Crystal, Symmetry, Case, Theory, Calculated minimum direct band gap [eV]
KNa7B4O10, P1, -, HSE06@PBE, 5.389
MgSO4, Cmcm, -0.75% uniaxial strain along [010], PBE0@PBE, 8.801
TiSiO4, F-43m, -, DFT-PBE, 4.213
WSeTe, P63mc, -, DFT-PBEsol, 1.379
Ga5As4Sb, R3m, -, PBE0, 1.151
HfSi3O8, C2/m, -, PBE0, 6.073
Pb2ZrSnO6, R3m, -, DFT-PBE, 3.062
LaAgOS, P3m1, +1.6% biaxial strain in the (0001) plane, RPBE, 0.456